Within HSE06, Mg8S5Se2Te (space group P3m1, no. 156) is found to have a mass density of 2.687 g cm⁻³, a mean NN distance of 2.489 angstrom, an a of 4.117 angstrom, a lattice parameter c of 26.96 angstrom and an avg. NN distance at the Mg site (4 neighbors) of 2.527 angstrom.
Within r²SCAN+D3(BJ), H3PO4 (space group Cm, no. 8) is found to have a mass density of 2.334 g cm⁻³, a mean NN distance of 1.108 angstrom, an a of 5.689 angstrom, a unit-cell parameter b of 6.225 angstrom, a lattice parameter c of 4.495 angstrom and a conventional unit cell angle β of 118.9 deg. Experimentally, H3PO4 (phase not stated) has a density of 2.064 g/cm³ (78 K, gas volumetry).
Rh7Ag (space group Fm-3m, no. 225) was studied in r2SCAN, where its mass density equals 12.19 g cm⁻³, its mean NN distance equals 2.712 angstrom, its a equals 7.670 angstrom and its avg. NN distance at the Ag site (12 neighbors) equals 2.712 angstrom.
SrCdO2 (space group P4/mmm, no. 123) was studied in r2SCAN, where its mass density equals 6.341 g cm⁻³, its mean NN distance equals 2.464 angstrom, its a equals 3.511 angstrom, its lattice parameter c equals 4.929 angstrom and its avg. NN distance at the Sr site (6 neighbors) equals 2.477 angstrom.
Mg5ZnS4Te2 (space group P3m1, no. 156) was studied in PBEsol, where its mass density equals 3.138 g cm⁻³, its mean NN distance equals 2.488 angstrom, its a equals 4.145 angstrom, its lattice parameter c equals 20.29 angstrom and its avg. NN distance at the Mg site (4 neighbors) equals 2.570 angstrom.
GaVO4 (space group P2/c, no. 13) was studied in r2SCAN, where its mass density equals 5.286 g cm⁻³, its mean NN distance equals 1.815 angstrom, its a equals 4.445 angstrom, its unit-cell parameter b equals 5.469 angstrom, its lattice parameter c equals 4.773 angstrom and its conventional unit cell angle β equals 90.53 deg.
MgAg5Al4 (space group P4/mmm, no. 123) was studied in PBEsol, where its mass density equals 6.759 g cm⁻³, its mean NN distance equals 2.776 angstrom, its a equals 3.370 angstrom, its lattice parameter c equals 14.53 angstrom and its first-shell ⟨d⟩ at the Ag site equals 2.939 angstrom.
PdSi2 (space group C2/m, no. 12) was studied in r2SCAN, where its mass density equals 5.769 g cm⁻³, its mean NN distance equals 2.431 angstrom, its a equals 8.058 angstrom, its unit-cell parameter b equals 3.775 angstrom, its lattice parameter c equals 7.246 angstrom and its conventional unit cell angle β equals 121.9 deg.